Computed values

- Cu₂NiO₃ in Pmmn: MACE-MPA-0 (machine-learned potential) (remark: not the ground state) lowest zone-center optical phonon frequency (negative if imaginary) 78.73 cm⁻¹
- (110)-oriented Ti₂Se surface in C2/m, film 9.8 angstroms in thickness: HISS computed bandgap energy 0.00 eV
- Hf₃Nb₃Pd₄Al₆ in Amm2: r2SCAN mean interatomic distance between niobium and its 12 nearest neighbouring atoms 2.901 Å
- LiAlO2 in I41/amd, (110) surface, 9.6 Å film: LDA ionization potential 5.98 eV
- HfSe₃ (hafnium triselenide), neutral Hf vacancy (V_Hf) in a sheet, 32-atom host supercell: LDA (remark: doubtful) work function φ 5.59 eV
- ordered Sr₀.₇₅Ca₀.₂₅O in Pm3̄m, neutral He interstitial defect (Heᵢ), relative to the pure elements, supercell of 32 atoms: OFR2 (remark: doubtful: it includes the strain energy of another functional's geometry) E_form 1.17 eV
- PtAgCu6 in P4/mmm, neutral Ag vacancy, 32-atom cell, from the pure elements: HSE06 (remark: doubtful: it includes the strain energy of another functional's geometry) E_form 1.21 eV
- (001)-oriented Al₁₂Si surface in Im3̄, film 7.6 angstroms in thickness: HSE06 (remark: doubtful) electronic density of states near the Fermi level (within about 0.2 eV) 0.329 states/eV per atom
- (112̄0)-oriented Nb₄GaC₂P surface in P6̄m2, film 8.0 angstroms in thickness: rev-vdW-DF2 work function φ 4.08 eV
- (101̄0)-oriented BaCoO₂ surface in P3₁21, film 16.4 angstroms in thickness: r2SCAN maximum spin magnetic moment on a single atom 2.455 Bohr magnetons
- Mg₄RuRhIrAu in P2/m: r2SCAN heat of formation -0.34 eV/atom
- (110)-oriented K₂Li₂SnTe₄ surface in Fmm2, film 4.3 angstroms in thickness: HSE06 ionization potential 5.75 eV